First-principles data

Compound	Space group	Method	Magnetisation [T]	Spin polarisation at Fermi level [%]	experimental value
Fe2Co	P2_1/m, no. 11	r²SCAN	2.46	-28	Fe2Co (phase not stated): saturation magnetisation 2.43 T (298 K, saturation induction, approximate composition)